Ba5Se4Te (space group I4/m) by r2SCAN => harmonic mean of the directional hole effective masses 0.518 m_0, shear modulus (VRH average) 21.64 GPa, VRH Young's modulus 54.38 GPa, stiffness matrix element C11 77.26 GPa, stiffness matrix element C12 20.77 GPa
Bi2WO6 (bismuth tungstate) (space group Aea2), -1.5% biaxial strain in the (001) plane by r2SCAN => harmonic mean of the directional hole effective masses 4.050 m_0, strain energy per atom 3.795 meV atom⁻¹, avg. in-plane stress (+ = tension) -2.970 GPa
scheelite-type yttrium orthovanadate, -4.5% uniaxial strain along [001], other dimensions held by r2SCAN (remark: doubtful) => harmonic mean of the directional hole effective masses 2.118 m_0
NaAg2AlCl6 (space group R3), +2.4% biaxial strain in the (10-10) plane, other dimensions held by r2SCAN => harmonic mean of the directional hole effective masses 4.553 m_0, avg. in-plane stress (+ = tension) 1.525 GPa
MgV2S4 (space group Pnnm) by r2SCAN => harmonic mean of the directional hole effective masses 0.961 m_0
Nb2SbO7F (space group Cmmm) by TASK => harmonic mean of the directional hole effective masses 2.186 m_0
VS2H (space group R3m), +1% uniaxial strain along [1-100] by r2SCAN+D3(BJ) => harmonic mean of the directional hole effective masses 2.209 m_0, strain energy per atom 0.821 meV atom⁻¹, axial stress under uniaxial loading (tensile positive) 1.994 GPa
rh-indium oxide, +6.75% shear strain between [1-100] and [11-20] by HLE16 (remark: doubtful) => harmonic mean of the directional hole effective masses 1.892 m_0
Cd2TaN3 (space group C2/m), +1.6% uniaxial strain along [100] by PBEsol (remark: doubtful) => harmonic mean of the directional hole effective masses 0.599 m_0
C4H6Cl10Sn4 (space group P-1) by LDA (remark: doubtful) => harmonic mean of the directional hole effective masses 2.634 m_0
bcc Ar (space group Im-3m) by SCAN (remark: doubtful) => harmonic mean of the directional hole effective masses 3.511 m_0
ordered Cd0.25Hg0.25Zn0.5S (space group P1) by PBEsol => harmonic mean of the directional hole effective masses 0.262 m_0, ΔE vs. I-4 order 12.83 meV atom⁻¹